Calculated properties

Calculations on HfZrSn2S8 [C2/m] (-2.4% biaxial strain in the (001) plane) with DFT (r2SCAN) yield a volume of 22.8 A^3/atom. With PET-MAD-S 1.6 (machine-learned potential), we obtain for PdAl3Bi3 [I4mm] a volume of 22.4 A^3/atom. With DFT-PBEsol, we obtain for rhombohedral Cd$_2$Zn$_3$S$_3$Se$_2$ [R3m] (+2.4% uniaxial deformation along [0001]) a volume of 22.9 A^3/atom. With DFT (r2SCAN), we obtain for tetragonal LaAu$_4$Zn$_3$ [P4/mmm] a volume of 19.9 A^3/atom.